With HSE06, we obtain for the Al_i^{0} defect in Sn2AlBa3O9 (space group P-3m1) (30-atom cell, from the pure elements) (remark: doubtful: it includes the strain energy of another functional's geometry) an E_form of -4.4 eV.